transition-state theory on r2SCAN+rVV10 gives a single Zn adatom at an A-type step on Zn(0001) (remark: this method missed its lab check on barriers; the prefactor is assumed, and may be tenfold off; only a scale, as the barrier is under 3 kT) a Γex per path for step descent at 250 °C of 4.7e+10 s⁻¹ and a Γex per path for step descent at 400 °C of 8.8e+10 s⁻¹.

transition-state theory on PBEsol gives an isolated In adatom at the A step of stepped Hf(0001) (square microfacet) (remark: the same calculation in r2SCAN+rVV10 missed its lab check on barriers; the prefactor is assumed, and may be tenfold off) a Γex per path for step descent at 25 °C of 15000 s⁻¹, a Γex per path for step descent at 100 °C of 650000 s⁻¹, a Γex per path for step descent at 250 °C of 4.8e+07 s⁻¹ and a Γex per path for step descent at 400 °C of 5.2e+08 s⁻¹.

transition-state theory on PBEsol gives one adsorbed Al atom at a B-type step (triangular microfacet) of Al(111) with an alternating Al–Mn step edge (remark: the same calculation in r2SCAN+rVV10 missed its lab check on barriers; the added element's arrangement is assumed; only a scale, as the barrier is under 3 kT) a Γex per path for step descent at 25 °C of 8.7e+11 s⁻¹, a Γex per path for step descent at 100 °C of 8.8e+11 s⁻¹, a Γex per path for step descent at 250 °C of 8.9e+11 s⁻¹ and a Γex per path for step descent at 400 °C of 8.9e+11 s⁻¹.

transition-state theory on RPBE with PBEsol's prefactor gives an isolated Mn adatom at the A step of stepped Pt(111) (square microfacet) (remark: the same calculation in r2SCAN+rVV10 missed its lab check on barriers; the prefactor is assumed, and may be tenfold off) a Γex per path for step descent at 25 °C of 1e+06 s⁻¹, a Γex per path for step descent at 100 °C of 1.9e+07 s⁻¹, a Γex per path for step descent at 250 °C of 5.6e+08 s⁻¹ and a Γex per path for step descent at 400 °C of 3.7e+09 s⁻¹.

transition-state theory on PBEsol with r2SCAN+rVV10's prefactor predicts that an isolated Ru adatom at the A step of stepped Au(111) (square microfacet) (remark: the same calculation in r2SCAN+rVV10 missed its lab check on barriers; the adatom is metastable, as it's lower once it enters or rearranges the surface; the prefactor is assumed, and may be tenfold off; only a scale, as the barrier is under 3 kT) has a Γex per path for step descent at 25 °C of 2e+12 s⁻¹, a Γex per path for step descent at 100 °C of 2.1e+12 s⁻¹, a Γex per path for step descent at 250 °C of 2.1e+12 s⁻¹ and a Γex per path for step descent at 400 °C of 2.2e+12 s⁻¹.

transition-state theory on RPBE with PBEsol's prefactor predicts that a single Ni adatom at an A step (with a square microfacet) of Pd(111) (remark: the same calculation in r2SCAN+rVV10 missed its lab check on barriers; the slab's magnetism may be an artefact; the prefactor is assumed, and may be tenfold off) has a Γex per path for step descent at 25 °C of 8.9e+07 s⁻¹, a Γex per path for step descent at 100 °C of 7.1e+08 s⁻¹, a Γex per path for step descent at 250 °C of 7.6e+09 s⁻¹ and a Γex per path for step descent at 400 °C of 2.8e+10 s⁻¹.

transition-state theory on PBEsol with r2SCAN+rVV10's prefactor predicts that a single Ir adatom at a B step (with a triangular microfacet), with Ti in every second site of its edge, of Ir(111) (remark: the same calculation in r2SCAN+rVV10 missed its lab check on barriers; the adatom is metastable, as it's lower once it enters or rearranges the surface; the added element's arrangement is assumed; the prefactor is assumed, and may be tenfold off; only a scale, as the barrier is under 3 kT) has a Γex per path for step descent at 400 °C of 1.3e+11 s⁻¹.

transition-state theory on r2SCAN+rVV10 with PBEsol's prefactor gives an isolated Sb adatom at the B-type step (triangular microfacet) on Ti(0001) (remark: this method missed its lab check on barriers; the prefactor is assumed, and may be tenfold off) a Γex per path for step descent at 25 °C of 2.5e+09 s⁻¹, a Γex per path for step descent at 100 °C of 9.6e+09 s⁻¹ and a Γex per path for step descent at 250 °C of 4.4e+10 s⁻¹.

transition-state theory on r2SCAN+rVV10 with PBEsol's prefactor gives a single Co adatom at a B step (with a triangular microfacet) of Zr(0001) (remark: this method missed its lab check on barriers; functionals disagree on its spin; the slab's magnetism may be an artefact; the prefactor is assumed, and may be tenfold off) a Γex per path for step descent at 25 °C of 2.1e+11 s⁻¹.

transition-state theory on r2SCAN+rVV10 predicts that an isolated Sb adatom at the B-type step (triangular microfacet) on Ag(111) (remark: this method missed its lab check on barriers; the prefactor is assumed, and may be tenfold off; only a scale, as the barrier is under 3 kT) has a Γex per path for step descent at 100 °C of 1.4e+11 s⁻¹, a Γex per path for step descent at 250 °C of 3e+11 s⁻¹ and a Γex per path for step descent at 400 °C of 4.4e+11 s⁻¹.

transition-state theory on r2SCAN+rVV10 with PBEsol's prefactor gives a single Cu adatom at a close-packed step of V(110) (remark: this method missed its lab check on barriers; the program warned about an electronic state; the prefactor is assumed, and may be tenfold off) a Γex per path for step descent at 25 °C of 460000 s⁻¹, a Γex per path for step descent at 100 °C of 9.5e+06 s⁻¹, a Γex per path for step descent at 250 °C of 3e+08 s⁻¹ and a Γex per path for step descent at 400 °C of 2e+09 s⁻¹.

transition-state theory on r2SCAN+rVV10 with RPBE's prefactor predicts that a single Fe adatom at an A step (with a square microfacet) of Co(0001) (remark: this method missed its lab check on barriers; the prefactor is assumed, and may be tenfold off) has a Γex per path for step descent at 25 °C of 7700 s⁻¹, a Γex per path for step descent at 100 °C of 390000 s⁻¹, a Γex per path for step descent at 250 °C of 3.4e+07 s⁻¹ and a Γex per path for step descent at 400 °C of 4.1e+08 s⁻¹.

transition-state theory on RPBE with PBEsol's prefactor predicts that an isolated Nb adatom at the B-type step (triangular microfacet) on Ru(0001) (remark: the same calculation in r2SCAN+rVV10 missed its lab check on barriers; the prefactor is assumed, and may be tenfold off) has a Γex per path for step descent at 25 °C of 22000 s⁻¹, a Γex per path for step descent at 100 °C of 930000 s⁻¹, a Γex per path for step descent at 250 °C of 6.8e+07 s⁻¹ and a Γex per path for step descent at 400 °C of 7.4e+08 s⁻¹.

transition-state theory on RPBE with PBEsol's prefactor gives a single Ti adatom at a close-packed step of Nb(110) (remark: the same calculation in r2SCAN+rVV10 missed its lab check on barriers; functionals disagree on its spin; the slab's magnetism may be an artefact; the prefactor is assumed, and may be tenfold off) a Γex per path for step descent at 25 °C of 1400 s⁻¹, a Γex per path for step descent at 100 °C of 94000 s⁻¹, a Γex per path for step descent at 250 °C of 1.1e+07 s⁻¹ and a Γex per path for step descent at 400 °C of 1.6e+08 s⁻¹.

transition-state theory on RPBE with r2SCAN+rVV10's prefactor gives a single Cr adatom at a B step (with a triangular microfacet) of Cu(111) (remark: the same calculation in r2SCAN+rVV10 missed its lab check on barriers; the prefactor is assumed, and may be tenfold off) a Γex per path for step descent at 25 °C of 4.4e+08 s⁻¹, a Γex per path for step descent at 100 °C of 2.3e+09 s⁻¹, a Γex per path for step descent at 250 °C of 1.5e+10 s⁻¹ and a Γex per path for step descent at 400 °C of 4.1e+10 s⁻¹.